Q: What does PBEsol give for a two-dimensional crystal of GeIn2Te4 (same cell size and shape as GeBi2Te4)?
A: The work function Φ is 5.27 eV.

Task: estimate the LDA result for ordered Si0.5Sn0.5 in Pmma, No. 51 (-3% strain along the [010] axis, no transverse cell relaxation) (remark: doubtful: the k-mesh, or the interpolation on it, may be too coarse).
Answer: minimum optical phonon frequency ω_min at the Γ point (imaginary modes negative) -46.00 cm^-1